Li4TaNb3O12 in R3
functional: PBEsol
remark: doubtful
electron effective mass m*: 1.25 mₑ

Ga2NAs in R3m, (11-20) surface, 7.3 Å film
functional: r²SCAN
ionization energy: 5.15 eV

BiIn2SbTe6, neutral Va_{In} (site 2 of 2) in a sheet, 20 atoms/cell
functional: PBEsol+D3(BJ)
remark: doubtful
work function Φ: 4.60 eV

Nb2O5 in Pmmn, (010) surface, 19.3 Å film
functional: HSE06@PBE
ionization energy: 7.02 eV
experimental value: Nb2O5 (phase not stated): ionisation energy 7.79 eV

LaAu in Cmcm, (010) surface, 22.7 Å film
functional: LDA
mean density of states in a window of roughly ±0.2 eV centred on EF: 0.877 states/eV per atom

rhombohedral ordered Hf0.5Ti0.5C in No. 166, neutral N_{i}, 28 atoms/cell
functional: PBE
mean density of states in a window of roughly ±0.4 eV centred on EF: 0.206 states/eV per atom

PtCu3 in Pm-3m
functional: r²SCAN
mean density of states in a window of roughly ±0.4 eV centred on EF: 0.385 states/eV per atom

trigonal InAl2P2As in No. 156, (11-20) face, 6.0 Å thick
functional: PBE0@PBE
calculated min. direct gap: 1.994 eV

rhombohedral Al2NP in No. 160
functional: PBE+D3(BJ)
elastic modulus C33: 284.5 GPa
elastic modulus C44: 51.47 GPa
Hill-averaged Poisson ratio: 0.311
HV (empirical estimate): 7.582 GPa

orthorhombic FeBiI in No. 31, (100) face, 5.6 Å thick
functional: PBEsol
work function Φ: 4.26 eV

monoclinic Ga3AlP2As2 in No. 8, (010) face, 9.8 Å thick
functional: RPBE
EA: 4.13 eV

tetragonal CeIr2P2 in No. 129, (100) face, 6.2 Å thick
functional: PBEsol
work function Φ: 4.04 eV